Computed values

a free-standing (010) film of 6 cation layers cut from polar orthorhombic (Pca21) Hf0.5Zr0.5O2 (polar axis c, Hf and Zr in alternate planes, with 3 H2O taken up on each face per 27 Å² cell) was studied in HSE06 on r2SCAN+rVV10 geometries (remark: the same calculation in r2SCAN+rVV10 missed its lab check), where its surface energy per unit area (mean of both faces, relative to the crystal and free H2O at 0 K) equals -0.34 J/m².

Within PBEsol on r2SCAN+rVV10 geometries, a free-standing (112) film of 12 cation layers cut from tetragonal (P42/nmc) ZrO2 (indexed on a 3.6 × 3.6 × 5.2 Å cell, bare) (remark: not checked against measurements; it may have no barrier to the lower form; only metastable) is found to have a surface energy per unit area (mean of both faces) of 1.56 J/m², a relative energy ΔE referenced to monoclinic P21/c bulk of 379.3 meV per cation and an absolute difference in E$_{vac}$ between the top and bottom surfaces of 0.00 eV.

an unsupported (010) nanosheet comprising 6 cationic layers of orthorhombic Pbcn-HfO$_{2}$ (Miller indices referred to a 4.9 × 5.7 × 5.2 Å cell, 1 H$_{2}$O adsorbed per 25 Å² surface cell on each side) was studied in HSE06 on r2SCAN+rVV10 geometries (remark: the same calculation in r2SCAN+rVV10 missed its lab check; it may have no barrier to the lower form; only metastable), where its surface energy per unit area (mean of both faces, relative to the crystal and free H2O at 0 K) equals 0.64 J/m² and its [E(slab + n H$_{2}$O) − E(bare slab) − n E(H$_{2}$O)]/n equals -1.228 eV.